| crystal | symmetry | system | theory | density of states within about 0.4 eV of the Fermi energy [states/eV per atom] | spin polarization near EF [%] | largest local magnetic moment (spin contribution) [Bohr magnetons] |
|---|---|---|---|---|---|---|
| tetragonal Au3Pd4Cr | I4/mmm, No. 139 | FM spin arrangement | r2SCAN-L | 0.746 | 42.00 | 3.408 |
| Ruddlesden–Popper Sr3V2O7 | I4/mmm | at 4.5 GPa | MS-B86bl | 0.326 | 87.51 | 1.000 |